DFT results

[PBEsol] TaTi3Si4 (Pmmm), +1.5% uniaxial strain along [100]: N(E) within ~0.2 eV of EF = 0.592 states/eV per atom, E_strained − E_unstrained = 1.579 meV atom⁻¹, uniaxial stress (tension positive) = 2.251 GPa